Formula & Space group & Case & measured & Theory & Remark & Formation energy per atom [eV atom⁻¹] \\
\hline
CdZn₃Te₄ & Pm, No. 6 & - & - & DFT (PBEsol) & - & -0.38 \\
SnSiO4 & Cmmm & - & - & SevenNet-l3i5 (machine-learned potential) & - & -2.00 \\
CsLaSi4 & C2221 & - & - & DFT (PBE) & doubtful: it includes the strain energy of another functional's geometry & -0.10 \\
In₂Ga₂MgCdO₈ & Pm, No. 6 & - & - & MACE-MPA-0+D3(BJ) (machine-learned potential) & - & -1.97 \\
Sn2TeSSe2 & P2/m & sheet, 1 layer & - & r2SCAN+D3(BJ) & doubtful: it includes the strain energy of another functional's geometry & -0.29 \\
BaSrHf6O12 & R3m & - & - & DFT (PBEsol) & doubtful: it includes the strain energy of another functional's geometry & -2.94 \\
ZrPtP₂F₂ & Pm, No. 6 & - & - & DFT-LDA & doubtful: it includes the strain energy of another functional's geometry & -1.69 \\
RuIr & P4/mmm, No. 123 & - & - & DFT (PBEsol) & - & -0.03 \\
Ni₆PGa₂ & P6̄2m, No. 189 & - & - & DFT (PBEsol) & - & -0.46 \\
RhCuAl₄ & I422, No. 97 & - & - & DFT-LDA & doubtful: it includes the strain energy of another functional's geometry & -0.45 \\
antifluorite Li₂Se & Fm3̄m, No. 225 & - & formation enthalpy -419.2 kJ/mol (298.15 K) & r2SCAN meta-GGA & - & -1.43 \\
KNaLi₂Te₂ & Pmma, No. 51 & - & - & PBE+D3(BJ) & doubtful: it includes the strain energy of another functional's geometry & -1.05 \\
W6Mo & C2/m & - & - & revPBE & doubtful: it includes the strain energy of another functional's geometry & 0.03 \\
SnCN₂H₅Br₃ & Amm2, No. 38 & - & - & PET-MAD-S 1.6 (machine-learned potential) & doubtful: it relaxed to a cell whose proportions differ from the given one's by over 8% & -0.52 \\
GaInO₃ & R3̄, No. 148 & - & - & DFT (PBE) & - & -1.67 \\
Pb₃Si₃N₈ & P6̄, No. 174 & - & - & SevenNet-l3i5 (machine-learned potential) & - & 0.14 \\
TiRh & P6̄m2, No. 187 & - & TiRh (phase not stated): formation enthalpy -143 kJ/mol (calorimetry at 1400 K, high-temperature mixing calorimetry) & PET-MAD-S 1.6 (machine-learned potential) & - & -0.58 \\
Ga₆AsP₄N & P1, No. 1 & - & - & PBEsol+D3 & - & -0.37 \\
CsK₃Cl₄ & Pm3̄m, No. 221 & - & - & DFT (PBE) & - & -1.97 \\
WSnTe₃Se & C2/m, No. 12 & - & - & PET-OMAD-S (machine-learned potential) & doubtful: it relaxed to a cell whose proportions differ from the given one's by over 8% & -0.05 \\
Ga5As4Sb & R3m & - & - & AM05 & doubtful: it includes the strain energy of another functional's geometry & -0.28 \\
Cs₃Mg₃BrCl₈ & Cm, No. 8 & - & - & r2SCAN meta-GGA & - & -2.23 \\
NbSe2 & P63/mmc & - & - & SevenNet-l3i5 (machine-learned potential) & doubtful: it includes the strain energy of another functional's geometry & -0.82 \\
Hf5ZrN6 & P-6m2 & - & - & DFT (PBEsol) & - & -1.95 \\